Crystal & Space group & Case & Theory & Remark & Result \\
\hline
Na4LiFeF8 & Cmmm & - & r2SCAN+U & the magnetic order is undecided & total magnetic moment per atom 0.36 Bohr magnetons per atom \\
K2NaCuF6 & No. 225 & - & HSE & - & computed minimum direct band gap 4.21 eV \\
Be2CoMnO4 & No. 7 & - & r2SCAN+U & - & ρ 4.37 g cm⁻³; energy above the convex hull of competing phases 49 meV per atom \\
SiH3F & No. 14 & - & r2SCAN+D4 & - & total magnetic moment per atom 0.00 Bohr magnetons per atom \\
KZrTi2O6 & P21 & - & r2SCAN+U & - & E_f -3.19 eV/atom \\
ordered Zr0.5Ti0.5F3 & No. 225 & - & r²SCAN & - & E_f -3.71 eV/atom \\
EuSeO4 & I41/a & - & r²SCAN & - & ρ 5.99 g cm⁻³; crystal binding energy relative to isolated atoms 4.48 eV/atom; DOS at the Fermi level 0.11 per eV per atom \\
LiAgPS3 & P-31m & - & HSE & - & computed minimum direct band gap 2.78 eV \\
Li2NiF4 & P1 & - & HSE & - & maximum local moment m_max 1.75 μB; Js 0.20 T; min(E_non-FM) − EFM -11 meV per magnetic atom \\
LaAuTe & No. 62 & - & HSE & - & computed electronic band gap 0.18 eV \\
CaAlO(BO3) & P-6 & - & r²SCAN & - & ρ 3.20 g cm⁻³; energy above the convex hull of competing phases 65 meV per atom; crystal binding energy relative to isolated atoms 6.41 eV/atom \\
LuInS3 & No. 186 & - & r2SCAN+rVV10 & - & computed electronic band gap 1.51 eV \\
NiMnF4 & No. 65 & - & GGA-PBE & - & computed minimum direct band gap 0.66 eV \\
(11-20) SrCuIO6 surface & No. 149 & - & learned potential, on a structure that it relaxed and DFT didn't & - & adsorption energy of atomic hydrogen with the structure optimized and evaluated by a machine-learning potential -2.78 eV \\
Cs2MgCrH6 & No. 164 & - & r²SCAN & - & ρ 3.29 g cm⁻³; energy above the convex hull of competing phases 1 meV per atom; crystal binding energy relative to isolated atoms 2.33 eV/atom \\
BaAlPbH & No. 156 & - & HSE & - & total magnetic moment per atom 0.00 Bohr magnetons per atom \\
Na2Li4MgBeAl2S8 & No. 1 & no spin & r2SCANh & - & E_f -1.44 eV/atom \\
VO & No. 63 & - & r²SCAN & - & maximum local moment m_max 1.97 μB; Js 0.00 T; min(E_non-FM) − EFM -500 meV per magnetic atom \\
ThCoSi & No. 63 & - & GGA-PBE & - & total magnetic moment per atom 0.00 Bohr magnetons per atom \\
K2IrO3 & No. 71 & - & r²SCAN & the magnetic order is undecided & maximum local moment m_max 0.64 μB; Js 0.00 T; magnitude of the spin polarization at the Fermi level 0.0 %; min(E_non-FM) − EFM -3 meV per magnetic atom \\
Cr3O2F5 & No. 15 & - & r2SCAN+U & - & cell volume per atom 10.7 A^3/atom \\
HgPdCl4 & P-421m & - & r2SCAN+rVV10 & - & cell volume per atom 25.9 A^3/atom \\
rhombohedral perovskite CsGeBr3 & - & - & vdW-DF-cx & - & cell volume per atom 34.2 A^3/atom \\
NiB2 & No. 59 & - & GGA-PBE & - & total magnetic moment per atom 0.00 Bohr magnetons per atom \\
LiLa2AuO6 & No. 148 & - & r²SCAN & - & computed minimum direct band gap 2.51 eV \\
Ca2ZnP2 & No. 36 & - & LAK & - & E_f -1.13 eV/atom \\
CsKRuO4 & No. 164 & - & r²SCAN & - & total magnetic moment per atom 0.00 Bohr magnetons per atom \\
LuInF6 & No. 148 & - & r2SCAN+U & - & cell volume per atom 17.0 A^3/atom \\
Cs2LiCuCl4 & No. 5 & - & r²SCAN & - & E_f -1.81 eV/atom \\
Rb4Li2Gd3H11 & I4mm & - & GGA-PBE & - & E_f -0.38 eV/atom \\
BOF & No. 173 & - & r²SCAN & - & total magnetic moment per atom 0.00 Bohr magnetons per atom \\
Na2RuVO6 & No. 1 & - & r²SCAN & - & cell volume per atom 10.7 A^3/atom \\